Relaxed structures from a DFT study of SiH3SiH2 adsorbed on Ni/Si-terminated NiSi(111) precovered with 2.6 PF3 per nm²

They can include metastable forms and reference structures, such as a clean host or a free molecule. Learned potentials proposed many of the starting structures, and made any amorphous part.

A slab (F9H5Ni42P3Si50), relaxed in rev-vdW-DF2 with the first 51 atoms held:
109
Lattice="12.2077 0 0 -3.6401 9.4845 0 0 0 25" pbc="T T F"
Si 10.925 0.632 6
Si 5.643 3.794 6
Si 0.36 6.955 6
Ni 10.224 2.833 6.214
Ni 4.942 5.995 6.214
Ni -0.341 9.156 6.214
Si 5.426 0.475 6.349
Si 0.144 3.637 6.349
Si 7.069 6.798 6.349
Si 1.746 1.488 6.425
Si 8.671 4.65 6.425
Si 3.389 7.811 6.425
Ni 3.874 2.291 6.56
Ni -1.409 5.453 6.56
Ni 5.516 8.614 6.56
Si 8.455 1.331 6.774
Si 3.172 4.492 6.774
Si -2.11 7.654 6.774
Ni 6.365 2.25 7.511
Ni 1.083 5.412 7.511
Ni 8.008 8.573 7.511
Ni -0.119 1.743 7.78
Ni 6.806 4.905 7.78
Ni 1.523 8.066 7.78
Si 9.998 2.662 8.517
Si 4.716 5.824 8.517
Si -0.567 8.985 8.517
Ni 2.372 1.702 8.731
Ni 9.297 4.863 8.731
Ni 4.015 8.025 8.731
Si 6.102 0.357 8.942
Si 4.499 2.505 8.866
Si 0.82 3.518 8.942
Si -0.783 5.667 8.866
Si 7.745 6.68 8.942
Si 6.142 8.828 8.866
Ni 8.229 1.16 9.077
Ni 2.947 4.321 9.077
Ni -2.336 7.483 9.077
Si 0.603 0.2 9.291
Si 7.528 3.361 9.291
Si 2.246 6.522 9.291
Ni 10.721 1.119 10.028
Ni 5.438 4.28 10.028
Ni 0.156 7.441 10.028
Ni 4.236 0.612 10.296
Ni -1.046 3.773 10.296
Ni 5.879 6.934 10.296
Si 2.147 1.531 11.033
Si 9.072 4.692 11.033
Si 3.789 7.854 11.033
Ni 6.702 0.568 11.236
Ni 1.424 3.714 11.244
Ni 8.376 6.891 11.227
Si 8.851 1.361 11.377
Si 5.155 2.383 11.428
Si 3.579 4.52 11.397
Si -0.125 5.554 11.422
Si -1.686 7.727 11.416
Si 6.812 8.703 11.438
Ni 2.026 6.306 11.54
Ni 0.384 0.013 11.574
Ni 7.297 3.16 11.557
Si -0.332 2.216 11.874
Si 6.62 5.389 11.857
Si 1.326 8.529 11.867
Ni 2.872 0.02 12.614
Ni 9.772 3.146 12.57
Ni 4.521 6.312 12.56
Ni 3.272 2.629 12.783
Ni -2 5.836 12.809
Ni 4.898 8.958 12.799
Si 6.515 0.366 13.598
Ni 5.689 2.528 13.645
Si 1.291 3.466 13.638
Ni 0.455 5.713 13.629
Si 8.228 6.689 13.609
Ni 7.385 8.888 13.648
Si 2.585 6.312 13.836
Si 0.941 0.145 13.938
Si 9.404 1.231 13.936
Si 7.811 3.222 13.87
Si 4.191 4.381 13.97
Si -1.054 7.609 14.019
Si -1.096 4.219 14.125
Ni -0.609 1.954 14.25
Ni 6.407 5.106 14.208
Si 5.826 7.375 14.169
Ni 1.2 8.258 14.223
Si 4.035 1.07 14.365
P 1.874 7.995 16.215
P 11.094 2.088 16.307
P 6.517 5.135 16.313
H 2.381 2.813 16.37
F 3.445 7.885 16.435
Si 3.246 1.6 16.54
F 9.876 3.003 16.758
F 7.631 6.018 17.004
F 1.461 6.686 16.996
F 10.645 0.787 17.082
F 6.809 3.78 17.068
H -2.965 9.235 17.102
F 5.29 5.601 17.192
H 4.41 2.017 17.382
F -0.073 2.627 17.369
H -0.922 8.027 17.363
F 1.649 9.032 17.399
Si -1.572 9.346 17.618
H 2.033 0.095 19.095

A slab (F9H5Ni42P3Si50), relaxed in rev-vdW-DF2 with the first 51 atoms held:
109
Lattice="12.2077 0 0 -3.6401 9.4845 0 0 0 25" pbc="T T F"
Si 10.925 0.632 6
Si 5.643 3.794 6
Si 0.36 6.955 6
Ni 10.224 2.833 6.214
Ni 4.942 5.995 6.214
Ni -0.341 9.156 6.214
Si 5.426 0.475 6.349
Si 0.144 3.637 6.349
Si 7.069 6.798 6.349
Si 1.746 1.488 6.425
Si 8.671 4.65 6.425
Si 3.389 7.811 6.425
Ni 3.874 2.291 6.56
Ni -1.409 5.453 6.56
Ni 5.516 8.614 6.56
Si 8.455 1.331 6.774
Si 3.172 4.492 6.774
Si -2.11 7.654 6.774
Ni 6.365 2.25 7.511
Ni 1.083 5.412 7.511
Ni 8.008 8.573 7.511
Ni -0.119 1.743 7.78
Ni 6.806 4.905 7.78
Ni 1.523 8.066 7.78
Si 9.998 2.662 8.517
Si 4.716 5.824 8.517
Si -0.567 8.985 8.517
Ni 2.372 1.702 8.731
Ni 9.297 4.863 8.731
Ni 4.015 8.025 8.731
Si 6.102 0.357 8.942
Si 4.499 2.505 8.866
Si 0.82 3.518 8.942
Si -0.783 5.667 8.866
Si 7.745 6.68 8.942
Si 6.142 8.828 8.866
Ni 8.229 1.16 9.077
Ni 2.947 4.321 9.077
Ni -2.336 7.483 9.077
Si 0.603 0.2 9.291
Si 7.528 3.361 9.291
Si 2.246 6.522 9.291
Ni 10.721 1.119 10.028
Ni 5.438 4.28 10.028
Ni 0.156 7.441 10.028
Ni 4.236 0.612 10.296
Ni -1.046 3.773 10.296
Ni 5.879 6.934 10.296
Si 2.147 1.531 11.033
Si 9.072 4.692 11.033
Si 3.789 7.854 11.033
Ni 6.705 0.578 11.228
Ni 1.434 3.732 11.239
Ni 8.367 6.882 11.216
Si 8.856 1.37 11.378
Si 5.157 2.4 11.409
Si 3.578 4.548 11.381
Si -0.102 5.548 11.445
Si -1.702 7.698 11.397
Si 6.818 8.692 11.45
Ni 0.381 0.011 11.576
Ni 7.302 3.164 11.562
Ni 2.041 6.355 11.622
Si 1.323 8.546 11.843
Si -0.323 2.224 11.868
Si 6.611 5.391 11.857
Ni 9.795 3.157 12.565
Ni 4.524 6.322 12.576
Ni -0.823 9.481 12.595
Ni 3.264 2.649 12.762
Ni -2.009 5.813 12.798
Ni 4.913 8.952 12.772
Si 6.581 0.353 13.595
Ni 5.733 2.545 13.641
Si 1.275 3.497 13.616
Si 8.178 6.691 13.594
Ni 0.459 5.728 13.67
Ni 7.338 8.87 13.671
Si 0.896 0.079 13.945
Si 9.432 1.24 13.933
Si 7.859 3.235 13.878
Si 4.217 4.379 13.932
Si 2.642 6.235 14.029
Si -1.116 7.561 14.002
Si 4.139 1.052 14.121
Ni 1.087 8.305 14.137
Ni -0.576 1.95 14.218
Si -1.128 4.245 14.212
Ni 6.413 5.113 14.188
Si 5.695 7.421 14.311
H 1.11 8.427 15.761
Si 2.508 7.551 15.964
H 8.321 0.483 16.192
P 3.426 1.482 16.348
P 11.402 2.027 16.312
P 6.472 5.114 16.296
F 3.008 2.941 16.742
F 10.082 2.598 16.979
F 6.906 3.774 17.02
H 1.908 6.632 16.996
F 11.463 0.67 17.122
F 7.441 6.094 17.068
Si 4.047 8.948 17.088
F 2.398 0.639 17.19
F 0.227 2.844 17.192
F 5.166 5.37 17.159
F 4.674 1.328 17.289
H 5.094 8.102 17.73
H 6.949 0.188 18.17

A slab (F9H5Ni42P3Si50), relaxed in rev-vdW-DF2 with the first 51 atoms held:
109
Lattice="12.2077 0 0 -3.6401 9.4845 0 0 0 25" pbc="T T F"
Si 10.925 0.632 6
Si 5.643 3.794 6
Si 0.36 6.955 6
Ni 10.224 2.833 6.214
Ni 4.942 5.995 6.214
Ni -0.341 9.156 6.214
Si 5.426 0.475 6.349
Si 0.144 3.637 6.349
Si 7.069 6.798 6.349
Si 1.746 1.488 6.425
Si 8.671 4.65 6.425
Si 3.389 7.811 6.425
Ni 3.874 2.291 6.56
Ni -1.409 5.453 6.56
Ni 5.516 8.614 6.56
Si 8.455 1.331 6.774
Si 3.172 4.492 6.774
Si -2.11 7.654 6.774
Ni 6.365 2.25 7.511
Ni 1.083 5.412 7.511
Ni 8.008 8.573 7.511
Ni -0.119 1.743 7.78
Ni 6.806 4.905 7.78
Ni 1.523 8.066 7.78
Si 9.998 2.662 8.517
Si 4.716 5.824 8.517
Si -0.567 8.985 8.517
Ni 2.372 1.702 8.731
Ni 9.297 4.863 8.731
Ni 4.015 8.025 8.731
Si 6.102 0.357 8.942
Si 4.499 2.505 8.866
Si 0.82 3.518 8.942
Si -0.783 5.667 8.866
Si 7.745 6.68 8.942
Si 6.142 8.828 8.866
Ni 8.229 1.16 9.077
Ni 2.947 4.321 9.077
Ni -2.336 7.483 9.077
Si 0.603 0.2 9.291
Si 7.528 3.361 9.291
Si 2.246 6.522 9.291
Ni 10.721 1.119 10.028
Ni 5.438 4.28 10.028
Ni 0.156 7.441 10.028
Ni 4.236 0.612 10.296
Ni -1.046 3.773 10.296
Ni 5.879 6.934 10.296
Si 2.147 1.531 11.033
Si 9.072 4.692 11.033
Si 3.789 7.854 11.033
Ni 6.725 0.557 11.217
Ni 1.418 3.733 11.241
Ni 8.349 6.868 11.237
Si 8.876 1.354 11.411
Si 5.165 2.372 11.439
Si 3.567 4.512 11.376
Si -0.137 5.551 11.431
Si -1.724 7.681 11.403
Ni 0.375 0.009 11.618
Ni 7.312 3.154 11.558
Ni 2.016 6.322 11.554
Si 6.831 8.68 11.569
Si -0.321 2.222 11.751
Si 1.337 8.544 11.849
Si 6.596 5.366 11.861
Ni 4.492 6.287 12.534
Ni 9.782 3.168 12.566
Ni -0.761 9.463 12.558
Ni 3.254 2.637 12.799
Ni -2.017 5.787 12.831
Ni 4.938 8.966 12.854
Si 6.553 0.344 13.595
Ni 5.727 2.541 13.632
Si 1.222 3.471 13.625
Ni 0.431 5.693 13.618
Si 8.168 6.611 13.603
Si 1 0.154 13.931
Ni -0.512 1.884 13.926
Si 7.856 3.27 13.892
Si 4.124 4.398 13.947
Si 2.546 6.387 13.887
Si 9.438 1.323 13.993
Si -1.121 7.556 13.975
Ni 7.334 8.883 14.086
Si 4.134 1.07 14.238
Ni 6.346 5.08 14.232
Si 5.664 7.312 14.235
Ni 1.101 8.26 14.181
Si -1.137 4.143 14.288
P 7.324 8.899 16.198
P 6.22 4.815 16.323
P 1.142 8.355 16.286
H 1.917 4.115 16.522
Si -1.286 4.204 16.639
F 5.708 3.421 16.859
F 11.875 0.452 16.968
H -1.748 5.581 17.02
F 7.815 7.609 16.974
F 2.242 9.245 16.988
F 5.996 9.167 17.015
F 1.411 7.016 17.086
F -0.106 8.838 17.128
H 9.936 3.204 17.162
F 7.534 4.889 17.191
F 5.302 5.736 17.221
Si 0.862 3.795 17.538
H 1.011 2.366 17.931
H 1.081 4.652 18.74

A slab (F9H5Ni42P3Si50), relaxed in rev-vdW-DF2 with the first 51 atoms held:
109
Lattice="12.2077 0 0 -3.6401 9.4845 0 0 0 25" pbc="T T F"
Si 10.925 0.632 6
Si 5.643 3.794 6
Si 0.36 6.955 6
Ni 10.224 2.833 6.214
Ni 4.942 5.995 6.214
Ni -0.341 9.156 6.214
Si 5.426 0.475 6.349
Si 0.144 3.637 6.349
Si 7.069 6.798 6.349
Si 1.746 1.488 6.425
Si 8.671 4.65 6.425
Si 3.389 7.811 6.425
Ni 3.874 2.291 6.56
Ni -1.409 5.453 6.56
Ni 5.516 8.614 6.56
Si 8.455 1.331 6.774
Si 3.172 4.492 6.774
Si -2.11 7.654 6.774
Ni 6.365 2.25 7.511
Ni 1.083 5.412 7.511
Ni 8.008 8.573 7.511
Ni -0.119 1.743 7.78
Ni 6.806 4.905 7.78
Ni 1.523 8.066 7.78
Si 9.998 2.662 8.517
Si 4.716 5.824 8.517
Si -0.567 8.985 8.517
Ni 2.372 1.702 8.731
Ni 9.297 4.863 8.731
Ni 4.015 8.025 8.731
Si 6.102 0.357 8.942
Si 4.499 2.505 8.866
Si 0.82 3.518 8.942
Si -0.783 5.667 8.866
Si 7.745 6.68 8.942
Si 6.142 8.828 8.866
Ni 8.229 1.16 9.077
Ni 2.947 4.321 9.077
Ni -2.336 7.483 9.077
Si 0.603 0.2 9.291
Si 7.528 3.361 9.291
Si 2.246 6.522 9.291
Ni 10.721 1.119 10.028
Ni 5.438 4.28 10.028
Ni 0.156 7.441 10.028
Ni 4.236 0.612 10.296
Ni -1.046 3.773 10.296
Ni 5.879 6.934 10.296
Si 2.147 1.531 11.033
Si 9.072 4.692 11.033
Si 3.789 7.854 11.033
Ni 6.725 0.559 11.216
Ni 1.422 3.74 11.228
Ni 8.36 6.894 11.239
Si 8.863 1.375 11.397
Si 3.573 4.531 11.378
Si -0.126 5.561 11.409
Si -1.704 7.71 11.381
Si 6.822 8.71 11.444
Si 5.175 2.369 11.45
Ni 0.399 0.032 11.621
Ni 7.306 3.173 11.576
Ni 2.019 6.325 11.562
Si -0.32 2.223 11.843
Si 6.602 5.386 11.868
Si 1.328 8.552 11.856
Ni 2.882 0 12.576
Ni 9.742 3.158 12.595
Ni 4.512 6.319 12.565
Ni 3.27 2.629 12.772
Ni -2.019 5.811 12.762
Ni 4.916 8.974 12.798
Si 6.535 0.369 13.594
Si 1.298 3.515 13.595
Ni 0.45 5.707 13.642
Si 8.2 6.658 13.617
Ni 5.695 2.548 13.671
Ni 7.385 8.889 13.669
Si 7.821 3.241 13.944
Si 4.149 4.402 13.933
Si 2.576 6.398 13.878
Si -1.065 7.54 13.932
Si 9.449 1.237 14.002
Si -2.64 9.397 14.028
Ni -0.556 1.981 14.137
Si -1.144 4.214 14.122
Ni 6.349 5.112 14.219
Si 5.799 7.406 14.209
Ni 1.13 8.275 14.187
Si 4.053 1.099 14.312
H -0.534 2.099 15.762
Si 0.864 1.226 15.964
H 3.03 3.647 16.197
P 10.354 4.648 16.349
P 6.12 5.185 16.312
P 1.186 8.282 16.295
F -2.272 6.107 16.743
H 0.264 0.305 16.994
F 4.801 5.758 16.98
F 1.628 6.947 17.024
Si 2.403 2.622 17.091
F 6.177 3.827 17.12
F 2.149 9.27 17.067
F 9.326 3.806 17.191
F 7.153 5.999 17.194
F -0.123 8.533 17.157
F -0.605 4.493 17.29
H 3.454 1.776 17.726
H 1.665 3.339 18.177

A slab (F9H5Ni42P3Si50), relaxed in rev-vdW-DF2 with the first 51 atoms held:
109
Lattice="12.2077 0 0 -3.6401 9.4845 0 0 0 25" pbc="T T F"
Si 10.925 0.632 6
Si 5.643 3.794 6
Si 0.36 6.955 6
Ni 10.224 2.833 6.214
Ni 4.942 5.995 6.214
Ni -0.341 9.156 6.214
Si 5.426 0.475 6.349
Si 0.144 3.637 6.349
Si 7.069 6.798 6.349
Si 1.746 1.488 6.425
Si 8.671 4.65 6.425
Si 3.389 7.811 6.425
Ni 3.874 2.291 6.56
Ni -1.409 5.453 6.56
Ni 5.516 8.614 6.56
Si 8.455 1.331 6.774
Si 3.172 4.492 6.774
Si -2.11 7.654 6.774
Ni 6.365 2.25 7.511
Ni 1.083 5.412 7.511
Ni 8.008 8.573 7.511
Ni -0.119 1.743 7.78
Ni 6.806 4.905 7.78
Ni 1.523 8.066 7.78
Si 9.998 2.662 8.517
Si 4.716 5.824 8.517
Si -0.567 8.985 8.517
Ni 2.372 1.702 8.731
Ni 9.297 4.863 8.731
Ni 4.015 8.025 8.731
Si 6.102 0.357 8.942
Si 4.499 2.505 8.866
Si 0.82 3.518 8.942
Si -0.783 5.667 8.866
Si 7.745 6.68 8.942
Si 6.142 8.828 8.866
Ni 8.229 1.16 9.077
Ni 2.947 4.321 9.077
Ni -2.336 7.483 9.077
Si 0.603 0.2 9.291
Si 7.528 3.361 9.291
Si 2.246 6.522 9.291
Ni 10.721 1.119 10.028
Ni 5.438 4.28 10.028
Ni 0.156 7.441 10.028
Ni 4.236 0.612 10.296
Ni -1.046 3.773 10.296
Ni 5.879 6.934 10.296
Si 2.147 1.531 11.033
Si 9.072 4.692 11.033
Si 3.789 7.854 11.033
Ni 8.367 6.881 11.237
Ni 6.7 0.563 11.262
Ni 1.415 3.737 11.272
Si 8.857 1.353 11.414
Si 5.161 2.381 11.423
Si 3.575 4.52 11.382
Si -0.134 5.562 11.412
Si -1.697 7.712 11.416
Ni 2.02 6.306 11.541
Si 6.804 8.701 11.473
Ni 0.381 0.005 11.584
Ni 7.298 3.168 11.572
Si -0.315 2.208 11.779
Si 6.611 5.389 11.861
Si 1.321 8.529 11.862
Ni 9.752 3.14 12.549
Ni 2.878 0.002 12.623
Ni 4.511 6.308 12.56
Ni 3.28 2.625 12.777
Ni -2.002 5.798 12.815
Ni 4.897 8.981 12.835
Si 6.505 0.335 13.637
Ni 5.703 2.509 13.637
Ni 0.46 5.655 13.617
Si 8.216 6.661 13.617
Si 1.277 3.398 13.663
Ni 7.386 8.882 13.698
Si 2.569 6.368 13.837
Si 7.836 3.187 13.908
Si 4.181 4.375 13.931
Si 0.956 0.106 13.954
Ni -0.519 1.877 13.988
Si -1.086 7.561 13.975
Si 9.492 1.248 14.063
Si -1.094 4.102 14.11
Ni 6.386 5.083 14.202
Si 5.809 7.371 14.18
Ni 1.131 8.246 14.211
Si 4.027 1.088 14.369
P 6.295 5.141 16.302
P 1.413 8.019 16.286
H 3.055 3.248 16.414
P -1.524 4.465 16.358
Si 3.286 1.764 16.534
F 1.782 6.58 16.837
F -1.916 5.893 16.878
F 2.584 8.817 16.985
H 0.142 1.542 17.111
F 6.461 3.788 17.101
F 5.008 5.667 17.058
F 7.367 5.99 17.099
H -2.463 8.843 17.079
F 9.656 3.592 17.158
F -0.24 4.223 17.218
F 0.279 8.309 17.362
Si 1.364 0.778 17.498
H 4.427 1.589 17.49
H 1.509 0.822 18.988
